First-principles data

r2SCAN+rVV10 predicts that SrPmAgTe3 (P21/m) has an average Ag Bader charge of 0.03 e, an average Sr Bader charge of 1.50 e, an average Pm Bader charge of 1.75 e and an average Te Bader charge of -1.09 e.

r2SCAN+rVV10 shifted to the HSE06 gap predicts that Tl₂SnCl₄F₂ (C2/m) has a threshold energy for direct absorption of 1 per micrometer of 5.02 eV, a calculated absorption onset relative to the band gap of 1.03 eV, a threshold energy for direct absorption of 10 per micrometer of 5.61 eV, an absorption coefficient at 589 nm from direct transitions of 0.00 per μm and a limiting efficiency of a 0.5-micrometre-thick solar cell based on the direct absorption spectrum of 0.0 %.

r2SCAN + SOC gives SrY₂O₄ (Cmcm) a spin splitting of the valence band of 0.00 meV, a VB spin-splitting coefficient α of 0.00 eV Å, a spin-splitting energy ΔE (CB) of 0.00 meV and a spin-splitting parameter α of the conduction band of 0.00 eV Å.

r2SCAN+U gives Cu₂FeScO₄ (P3̄m1) a K/μ of 3.11, a speed of longitudinal sound waves of 6.63 km s⁻¹, a transverse acoustic velocity of 3.15 km s⁻¹, a Debye velocity of 3.54 km s⁻¹, a T_D of 459 K and a minimum lattice contribution to the thermal conductivity of 1.4 W/mK.

r2SCAN meta-GGA gives ScHf2Al3 (Imma) a formation energy of -0.40 eV atom⁻¹.

r2SCAN meta-GGA predicts that K₂AuH₃ (C2/c) has an average K Bader charge of 0.80 e, an average Au Bader charge of -0.32 e and an average H Bader charge of -0.42 e.

r2SCAN+U predicts that Mg₆NiO₈ (Fm3̄m) has a shear modulus of 116 GPa, a Young's modulus E of 279 GPa, a Poisson's ratio of 0.20, a crystallographic density D_x of 3.82 g cm⁻³, a bulk modulus of 155 GPa and a Ranganathan–Ostoja-Starzewski anisotropy index of 0.03.

r2SCAN+U gives CoMnRuO₆ (P4₂nm) a net magnetic moment μ of 0.22 Bohr magnetons per atom.